MoZrTi$_{2}$Se$_{6}$S$_{2}$ (#5) by PET-OMat-S (machine-learned potential) (remark: doubtful: it includes the strain energy of another functional's geometry) → excess enthalpy over a mechanical mixture of C2/m Ti$_{2}$ZrMoSe$_{8}$ and C2/m Ti$_{2}$ZrMoS$_{8}$ -0.283 meV/atom